Computed values

## B3 AlSb, C on the Al site (CAl), charge +1
DFT-PBEsol results
d_C–Sb (4 nearest Sb): 2.31 angstrom
C–Sb stretching force constant for the 4 nearest Sb neighbors: 4.2 eV/Å²